| Crystal | Symmetry | System | Method | Remark | Work function [eV] |
|---|---|---|---|---|---|
| Pd4S | P-421c | (100) surface, 7.7 Å film | DFT (r2SCAN) | - | 4.9 |
| niobium arsenide | I4_1md | (110) surface plane, film thickness 7.3 Å | DFT (PBEsol) | - | 4.1 |
| CoNiAs2 | P-3m1 | (11-20) surface plane, film thickness 3.6 Å | DFT (PBEsol) | - | 4.8 |
| tungsten | - | (110) film, t ≈ 11 Å, outermost W atoms replaced with Fe | DFT (PBE) | - | 4.2 |
| Nb2Mo3 | I4/mmm | (110) surface plane, film thickness 9.0 Å | rev-vdW-DF2 | - | 4.6 |
| TaTiSi2 | R-3m | (11-20) surface plane, film thickness 7.1 Å | DFT (PBE) | - | 4.5 |
| Ti2CN | C2/m | (010) surface plane, film thickness 7.5 Å | DFT (PBE) | - | 3.2 |
| CoPd | P-6m2 | (11-20) surface, 6.6 Å film | DFT (PBE) | - | 4.3 |
| TiSnSe4 | C2/m | sheet, thickness of 2 layers | DFT-LDA | - | 6.0 |
| FeSeS | Pmn2_1 | (100) surface plane, film thickness 6.9 Å | DFT (PBEsol) | doubtful | 5.0 |
| SnSi | Pmma | (100) surface, 8.6 Å film, hydrogen-capped | DFT (PBE) | - | 4.1 |
| CrFeTe2 | Imm2 | (010) surface plane, film thickness 5.7 Å | DFT (PBE) | - | 4.6 |